Calculations on MnAuZn6 (P4/mmm) with SevenNet-0 (machine-learned potential) (remark: doubtful: it relaxed to a cell whose proportions differ from the given one's by over 8%) yield an elastic modulus C44 of 1.79 GPa and a Poisson's ratio ν_H in the Hill approximation of 0.471.